Pnma BeAl2O4(101) on Fd-3m Si(100) was studied in r2SCAN+rVV10, where its separation work equals 1.56 J/m², its shortest interfacial contact distance equals 1.69 Å and its interface dipole potential equals -1.48 eV.

Within r2SCAN+rVV10, R-3m PtCoO2(0001) on R-3 Y6WO12(10-11) (remark: this method failed a lab check: work of separation) is found to have a separation work of 2.48 J/m².

Within r2SCAN+rVV10, the Ti3AlC2(0001)/BaAl2O4(0001) interface (remark: this method failed a lab check: work of separation) is found to have a separation work of 2.26 J/m².

the TiAl3(101)/K2Te(111) interface was studied in r2SCAN+rVV10 (remark: this method failed a lab check: work of separation), where its separation work equals 0.44 J/m².